compound	system	functional	remark	electron affinity [eV]
HfSTe	two-dimensional structure, parallel-stacked bilayer, S on top of Hf	PBE	doubtful	4.68